First-principles data

With LAK on r²SCAN geometries, we obtain for a Zn atom (bonded to 5 O at 1.92 to 2.49 Å) in InGaZnO4 in the amorphous phase (undefected host, quenched structure no. 3) (remark: such values missed their lab check; a learned potential made the glass) a ⁶⁷Zn quadrupolar coupling constant C_Q of -14.2 MHz.
Calculations on a Zn atom (bonded to 4 O; 2.30 Å from the defect) at interstitial H (charge -1; as H on metal; nearest metals In at 1.8 Å, Zn at 1.9 Å, Zn at 1.9 Å, Zn at 2.3 Å and Ga at 3.2 Å) in amorphous indium gallium zinc oxide with an atomic ratio of In:Ga:Zn = 2:1:1 with LAK on r²SCAN geometries (remark: such values missed their lab check; a learned potential made the glass; usually not the lowest form at this charge) yield a ⁶⁷Zn quadrupolar coupling constant C_Q of 15.4 MHz.
Calculations on a Zn atom (neighbours O at 1.87, 1.88, 2.07 and 2.21 Å; nearest metal Zn at 2.88 Å; 2.3 Å from the defect) at an O vacancy (charge +2; the missing O was bonded to 1 Ga and 3 Zn; nearest metals Zn at 1.8 Å, Zn at 2.3 Å, Zn at 2.3 Å, Ga at 2.3 Å and Ga at 3.2 Å) in amorphous indium gallium zinc oxide with an atomic ratio of In:Ga:Zn = 1:1:4 with HSE06 on r²SCAN geometries (remark: such values missed their lab check; a learned potential made the glass; includes a lasting rearrangement of the glass) yield a ⁶⁷Zn quadrupolar coupling constant C_Q of 34.0 MHz and a ηQ of 0.88.
With LAK on r²SCAN geometries, we obtain for a Zn atom (bonded to 4 O; 3.50 Å from the defect) at an O vacancy (charge 0; the missing O was bonded to 1 In and 2 Ga; nearest metals Ga at 1.2 Å, In at 1.9 Å, Ga at 2.1 Å, Ga at 3.3 Å and Zn at 3.4 Å) in amorphous indium gallium zinc oxide with an atomic ratio of In:Ga:Zn = 2:1:2 (remark: such values missed their lab check; a learned potential made the glass; it may ionize in a larger cell) a ⁶⁷Zn quadrupolar coupling constant C_Q of 16.0 MHz.
Calculations on a Zn atom (bonded to 4 O; 3.88 Å from the defect) at an O vacancy holding two H (charge 0; as two H on metals; the missing O was bonded to 1 In and 3 Zn; nearest metals Zn at 2.1 Å, Zn at 2.1 Å, Zn at 2.3 Å, In at 2.3 Å and Zn at 3.2 Å) in In-Zn-O in the amorphous phase (In:Zn at. ratio 1:3) with HSE06 on r²SCAN geometries (remark: such values missed their lab check; a learned potential made the glass) yield a ⁶⁷Zn quadrupolar coupling constant C_Q of 17.6 MHz.
Calculations on a Zn atom (bonded to 4 O at 1.96 to 2.08 Å) in amorphous indium gallium zinc oxide with an atomic ratio of In:Ga:Zn = 4:2:3 (undefected host, quenched structure no. 5) with HSE06 on r²SCAN geometries (remark: such values missed their lab check; a learned potential made the glass) yield a ⁶⁷Zn quadrupolar coupling constant C_Q of -20.2 MHz.
Calculations on a Zn atom (bonded to 4 O; 3.81 Å from the defect) at an O vacancy holding one H (charge +1; as H on metal; the missing O was bonded to 4 Zn; nearest metals Zn at 1.7 Å, Zn at 2.1 Å, Zn at 2.8 Å, Zn at 3.2 Å and Zn at 3.6 Å) in Ga-Zn-O in the amorphous phase (Ga:Zn at. ratio 1:5) with r2SCAN (remark: such values missed their lab check; a learned potential made the glass; includes a lasting rearrangement of the glass; the sign means little, as η is near 1) yield a ⁶⁷Zn quadrupolar coupling constant C_Q of -10.3 MHz and a ηQ of 0.99.